Mn4CuC2As (P-6m2) was studied in DFT (PBEsol), where its bulk modulus B0 equals 184 GPa.
Mo8Ni (I4/mmm) was studied in DFT (PBEsol), where its bulk modulus B0 equals 267 GPa.
Within MACE-MPA-0 (machine-learned potential), Pd6In2BiSb (P-6m2) is found to have a bulk modulus B0 of 96 GPa.
La6C2InSb (Fm-3m) was studied in MACE-MPA-0 (machine-learned potential), where its bulk modulus B0 equals 56 GPa.
ZrRuFeSn (F-43m) was studied in DFT (PBEsol), where its bulk modulus B0 equals 200 GPa.
δ-AuSn (P63/mmc) was studied in DFT (r2SCAN), where its bulk modulus B0 equals 86 GPa.
Sr2NiCuP2 (P-6m2) was studied in DFT (PBEsol), where its bulk modulus B0 equals 81 GPa.
Within EAM (force field), NiCu6 (R-3) is found to have a bulk modulus B0 of 136 GPa.
CmS2 (Fm-3m) was studied in DFT (r2SCAN), where its bulk modulus B0 equals 71 GPa.
KInPo (P21/m) was studied in PET-MAD-S 1.6 (machine-learned potential), where its bulk modulus B0 equals 20 GPa.
Ag2CuAl (P4/mmm) (same cell size and shape as Ni2CuAl) was studied in DFT (r2SCAN), where its bulk modulus B0 equals 456 GPa.
Within DFT (r2SCAN), Rb2NbVS4 (P-6m2) is found to have a bulk modulus B0 of 73 GPa.
Within DFT (PBEsol), Ce2NOCl (P3m1) is found to have a bulk modulus B0 of 74 GPa.
HfRh4In2Si (P4/mmm) was studied in DFT (PBEsol), where its bulk modulus B0 equals 199 GPa.
Within SevenNet-l3i5 (machine-learned potential), PbCo2F6 (P-31m) is found to have a bulk modulus B0 of 63 GPa.
Within hybrid DFT (HSE06), LaZn3O4 (Pm-3n) is found to have a bulk modulus B0 of 139 GPa.
Within DFT (r2SCAN), B4P3As (Amm2) (same cell size and shape as B4P3Sb) is found to have a bulk modulus B0 of 117 GPa.
Within DFT (LDA), TaPt3 (Pm-3m) is found to have a bulk modulus B0 of 314 GPa.
Ta6W (R-3) was studied in PET-OMAD-S (machine-learned potential), where its bulk modulus B0 equals 187 GPa.
Within DFT (r2SCAN), MnIrCoGe (F-43m) is found to have a bulk modulus B0 of 215 GPa.
Within SevenNet-l3i5 (machine-learned potential), ordered PbSn0.5Si1.5C3 (P1) is found to have a bulk modulus B0 of 104 GPa.
Within MACE-MPA-0 (machine-learned potential), RhCu2 (Cmcm) is found to have a bulk modulus B0 of 156 GPa.
Within DFT (r2SCAN), Nb2PdTe4 (C2/m) is found to have a bulk modulus B0 of 73 GPa.
Within DFT (r2SCAN), RePd12 (Im-3) is found to have a bulk modulus B0 of 177 GPa.